crystal & symmetry & case & theory & result \\
\hline
monoclinic KOH·4H2O & P2_1/c & (100) facet, terminated by H over OH2 & r2SCAN+rVV10 & cleavage energy 39.2 meV/Å²; empty surface states below conduction bottom 0.50 eV; tensile surface stress averaged over directions 0.4 N/m \\
paralstonite BaCa(CO3)2 & - & (0001) facet, terminated by a half layer of Ca over CO3, from the bulk band edges & HSE & electron affinity -0.04 eV \\
triclinic C7H8CuIN2O & P-1 & (001) facet, terminated by H over H (out of CH), a half layer of C, C (out of CH), 2 H, C and H & r2SCAN+rVV10 & surface energy 0.14 J/m2 \\
hexagonal MoTe2 & P6_3/mmc & - & r2SCAN+rVV10 & layer thickness between outermost nuclei 3.59 Å; layer strain when freed 0.0 %; layer spacing in the crystal 7.09 Å; shortest contact between layers 4.05 Å \\
monoclinic ZrO2 & P2_1/c & Ge_{Zr}–Sc_{Zr} center & HSE & transition level above valence band (0/-1) 0.95 eV; transition level below conduction band (0/-1) 4.26 eV; transition level above valence band (-1/-3) 3.85 eV; transition level below conduction band (-1/-3) 1.35 eV \\
bixbyite In2O3 & - & Hf_{In}–H_{i} center & HSE & binding energy (positive if they attract) (Fermi level at the host's own trapped hole's level) -0.33 eV; binding energy (positive if they attract) (Fermi level at mid-gap) -0.33 eV; binding energy (positive if they attract) (Fermi level at the conduction band's bottom) -0.33 eV; binding energy (positive if they attract) (between neutral defects) -0.33 eV \\
orthorhombic Na3AlP2 & Ibam & (121) facet, terminated by Na over Na and NaAl & r²SCAN & outer atoms move out from slab middle (Na) -0.30 Å \\
triclinic SrZr(PO4)2 & P-1 & N_{O}, Wyckoff site 2i, x = 0.19, y = 0.42, z = 0.97 & r2SCAN with HSE06 band edges & emission width at 300 K (electron capture at charge 0) 0.80 eV \\
cubic Ba2SrSeO6 & Fm-3m & hole trapped by its own lattice distortion & r²SCAN & trapping energy 0.49 eV; level above valence band 1.74 eV; distortion energy 1.25 eV \\
monoclinic Ba2CaAl2As4 & C2/m & K_{Ba} & HSE & transition level above valence band (0/-1) 0.04 eV; transition level below conduction band (0/-1) 0.80 eV \\
antiperovskite Ba3SnO & Pm-3m & neutral Sn vacancy, Sn-rich & r2SCAN+rVV10 & defect formation energy 3.67 eV \\
CuRh2S2Se2 & Fd-3m & substitutionally disordered alloy & r²SCAN & mean nearest neighbour distances (Cu–S) 2.27 Å; mean nearest neighbour distances (Cu–Se) 2.40 Å; mean nearest neighbour distances (Rh–S) 2.38 Å; mean nearest neighbour distances (Rh–Se) 2.48 Å \\
rhombohedral CaCN2 & R-3m & (10-14) facet, terminated by N over CaC & r²SCAN & outer atoms move out from slab middle (N) -0.27 Å \\
orthorhombic VW2Al & Ama2 & (011) facet, terminated by VWAl over W and, on the other side, terminated by V over W2Al & r²SCAN & mean surface energy 2.97 J/m²; mean tensile surface stress averaged over directions 1.5 N/m \\
tetragonal Mn2Au & I4/mmm & (110) facet, terminated by Mn2Au over Mn2Au & r²SCAN & surface energy 1.40 J/m2 \\
monoclinic CuNiTe & C2/m & - & r2SCAN+rVV10 & states at Fermi level with spin-orbit coupling 0.60 per eV per atom \\